{"formula": "Si", "case": "complex of a substitutional Sn impurity and the F interstitial (Sn_Si–Fᵢ), charge -1, C3v symmetry, atom: the defect's F, with 1 Si as neighbours", "xc": "RPBE at r2SCAN's lattice", "single-atom (Einstein) wavenumber (stiffest axis, with all other atoms held, 64-site cell, one k-point) [cm-1]": 296}
{"formula": "baddeleyite-type HfO₂", "case": "F interstitial (Fᵢ), charge -1, C1 symmetry, atom: the defect's F, with 3 Hf and 6 O as neighbours", "xc": "HSE06 at r2SCAN's lattice", "single-atom (Einstein) wavenumber (stiffest axis, with all other atoms held) [cm-1]": 473}
{"formula": "4H-SiC", "case": "complex of F replacing C and a C vacancy (F_C–V_C), 4H polytype, charge -1, C1 symmetry, atom: the defect's F, with 1 Si as neighbours", "xc": "HSE06 at r2SCAN's lattice", "single-atom (Einstein) wavenumber (stiffest axis, with all other atoms held) [cm-1]": 651}
{"formula": "beta-Si₃N₄", "case": "C replacing N (C_N), charge +1, C3 symmetry, atom: the defect's C, with 1 N and 3 Si as neighbours", "xc": "HSE06 at r2SCAN's lattice", "single-atom (Einstein) wavenumber (stiffest axis, with all other atoms held) [cm-1]": 814}